ordered Sc₀.₂₅In₀.₂₅Al₀.₅N (space group P4̄m2, No. 115), at p = 7.5 GPa by HSE06 → volume 12.0 Å³/atom
SrCdOTe (space group P63mc) by PBEsol → volume 25.1 Å³/atom
Nb₃W₅ (space group Im3̄m, No. 229) by r²SCAN+rVV10 → volume 16.4 Å³/atom
ordered In₀.₅Al₀.₅Te (space group I4/mcm, No. 140) by PET-OMAD-S (machine-learned potential) → volume 28.9 Å³/atom
Lu4C2SbAs (space group P-6m2) by PBEsol → volume 18.8 Å³/atom
HfTaTi3Ir (space group R3m) by HISS → volume 17.3 Å³/atom
ScMnPb (space group P63/mmc) by r²SCAN → volume 20.7 Å³/atom
SrHg₃Ga (space group I4mm, No. 107), uniaxially strained by +1.5% along [100] by HSE06 → volume 25.9 Å³/atom